First-principles data

* ordered PdSe₀.₂₅S₁.₇₅ (P3m1): HSE06+D3(BJ) (remark: doubtful: it includes the strain energy of another functional's geometry) energy relative to the composition-weighted average of PdSe₂ and PdS₂ in their P-3m1 forms 2.365 meV atom⁻¹
* ordered PdSe₁.₇₅S₀.₂₅ (P3m1): vdW-DF-C09 (remark: doubtful: it includes the strain energy of another functional's geometry) energy relative to the composition-weighted average of PdSe₂ and PdS₂ in their P-3m1 forms 3.191 meV atom⁻¹
* ordered PdSe₁.₅S₀.₅ (P-3m1): HSE03 (remark: doubtful: it includes the strain energy of another functional's geometry) energy relative to the composition-weighted average of PdSe₂ and PdS₂ in their P-3m1 forms 2.273 meV atom⁻¹